tetragonal Al4Au3PtY2 [P-4m2] / r2SCAN meta-GGA / interband ε2 (0.5 eV): 64 / interband ε2 (0.75 eV): 38 / interband ε2 (1 eV): 30 / interband ε2 (1.25 eV): 22 / interband ε2 (1.5 eV): 17 / interband ε2 (2 eV): 12
tetragonal Mn12Dy [I-4m2] / r2SCAN meta-GGA / interband ε2 (3 eV): 15 / interband ε2 (5 eV): 8.3
monoclinic Pd2MgSr2 [C2/m] / r2SCAN meta-GGA / interband ε2 (3 eV): 6.7 / interband ε2 (5 eV): 3.0
Pt2Cu3 [C2/m] / r2SCAN meta-GGA / interband ε2 (0.5 eV): 64 / interband ε2 (0.75 eV): 48 / interband ε2 (1 eV): 37 / interband ε2 (1.25 eV): 33 / interband ε2 (1.5 eV): 35 / interband ε2 (2 eV): 21
tetragonal AlInScY [P4mm] / r2SCAN meta-GGA / interband ε2 (0.5 eV): 21 / interband ε2 (0.75 eV): 19 / interband ε2 (1 eV): 29 / interband ε2 (1.25 eV): 38 / interband ε2 (1.5 eV): 35 / interband ε2 (2 eV): 25
monoclinic ScBa5S6 [C2/m] / r²SCAN+rVV10 / interband ε2 (0.5 eV): 6.4 / interband ε2 (0.75 eV): 1.4 / interband ε2 (1 eV): 0.43 / interband ε2 (1.25 eV): 0.91 / interband ε2 (1.5 eV): 0.47 / interband ε2 (2 eV): 0.20
La2Ag3Ga5 [Ibam] / r2SCAN meta-GGA / interband ε2 (3 eV): 13 / interband ε2 (5 eV): 6.3
BaLa3 [P4/mmm] / r2SCAN meta-GGA / interband ε2 (0.5 eV): 65 / interband ε2 (0.75 eV): 51 / interband ε2 (1 eV): 42 / interband ε2 (1.25 eV): 42 / interband ε2 (1.5 eV): 30 / interband ε2 (2 eV): 17
La2NiPt3Zn4 [P-4m2] / r2SCAN meta-GGA / interband ε2 (0.5 eV): 84 / interband ε2 (0.75 eV): 71 / interband ε2 (1 eV): 37 / interband ε2 (1.25 eV): 24 / interband ε2 (1.5 eV): 22 / interband ε2 (2 eV): 14
orthorhombic WTl3O7 [Cmcm] / r2SCAN meta-GGA / interband ε2 (0.5 eV): 2.0 / interband ε2 (0.75 eV): 3.4 / interband ε2 (1 eV): 5.9 / interband ε2 (1.25 eV): 6.1 / interband ε2 (1.5 eV): 2.7 / interband ε2 (2 eV): 1.6
tetragonal Ga5Rh4Ru [P4/mmm] / r2SCAN meta-GGA / interband ε2 (3 eV): 13 / interband ε2 (5 eV): 5.0
cubic IrRuY2 [Fm-3m] / r2SCAN meta-GGA / interband ε2 (0.5 eV): 28 / interband ε2 (0.75 eV): 16 / interband ε2 (1 eV): 24 / interband ε2 (1.25 eV): 23 / interband ε2 (1.5 eV): 16 / interband ε2 (2 eV): 7.6
tetragonal InCo4Ti5 [P4/mmm] / r2SCAN meta-GGA / interband ε2 (0.5 eV): 69 / interband ε2 (0.75 eV): 34 / interband ε2 (1 eV): 20 / interband ε2 (1.25 eV): 17 / interband ε2 (1.5 eV): 18 / interband ε2 (2 eV): 20
rhombohedral Cd4KSb3 [R-3m] / r²SCAN+rVV10 / interband ε2 (0.5 eV): 0.77 / interband ε2 (0.75 eV): 0.73 / interband ε2 (1 eV): 5.0 / interband ε2 (1.25 eV): 13 / interband ε2 (1.5 eV): 9.9 / interband ε2 (2 eV): 7.5
tetragonal SnZn3Pt4Ba2 [P-4m2] / r2SCAN meta-GGA / interband ε2 (3 eV): 9.7 / interband ε2 (5 eV): 5.1
HfTi3CN3 [Pm-3m] / r2SCAN meta-GGA / interband ε2 (3 eV): 5.1 / interband ε2 (5 eV): 8.5
cubic IrRuVMg [F-43m] / r2SCAN meta-GGA / interband ε2 (0.5 eV): 20 / interband ε2 (0.75 eV): 20 / interband ε2 (1 eV): 25 / interband ε2 (1.25 eV): 33 / interband ε2 (1.5 eV): 47 / interband ε2 (2 eV): 53
hexagonal In3Cu2RhLa3 [P-62m] / r2SCAN meta-GGA / interband ε2 (3 eV): 11 / interband ε2 (5 eV): 6.7
tetragonal ZnAu2MgLa [I-4m2] / r2SCAN meta-GGA / interband ε2 (0.5 eV): 85 / interband ε2 (0.75 eV): 47 / interband ε2 (1 eV): 35 / interband ε2 (1.25 eV): 22 / interband ε2 (1.5 eV): 15 / interband ε2 (2 eV): 13
orthorhombic SnTi3C [Cmcm] / r2SCAN meta-GGA / interband ε2 (3 eV): 14 / interband ε2 (5 eV): 12
cubic GaRhLi2 [F-43m] / r2SCAN meta-GGA / interband ε2 (0.5 eV): 37 / interband ε2 (0.75 eV): 44 / interband ε2 (1 eV): 20 / interband ε2 (1.25 eV): 17 / interband ε2 (1.5 eV): 13 / interband ε2 (2 eV): 13
monoclinic GaZn3Pt2Ca2 [Cm] / r2SCAN meta-GGA / interband ε2 (3 eV): 9.1 / interband ε2 (5 eV): 3.6
trigonal Pt2LaBaAs2 [P-3m1] / r2SCAN meta-GGA / interband ε2 (3 eV): 8.5 / interband ε2 (5 eV): 6.1
Sn2SbSe6 [C2/m] / r²SCAN+rVV10 / interband ε2 (0.5 eV): 0.00 / interband ε2 (0.75 eV): 0.34 / interband ε2 (1 eV): 11 / interband ε2 (1.25 eV): 5.7 / interband ε2 (1.5 eV): 3.4 / interband ε2 (2 eV): 2.8